{"formula": "Ti2IrCo2PtAl2", "sg": "P-4m2", "xc": "PBEsol+DMFT", "maximum PM-phase persistent d-shell moment [μ_B]": 0.918, "largest instantaneous d-shell moment m_inst [μ_B]": 1.571}